PBEsol gives CsRbSe3 [Cmc21] an average distance d_avg from Cs to the 7 nearest atoms of 3.582 Å.